Calculated properties

When orthorhombic ScIrGa4 [Cmcm, no. 63] is calculated with r2SCAN, the magnitude of e²qQ/h at the Ir site is 278 MHz and the Ir NQR frequency ν_NQR (highest line) is 142 MHz.
When tetragonal Ca2IrInC [P4/mmm, no. 123] is calculated with r2SCAN, the magnitude of e²qQ/h at the Ir site is 1386 MHz and the Ir NQR frequency ν_NQR (highest line) is 693 MHz.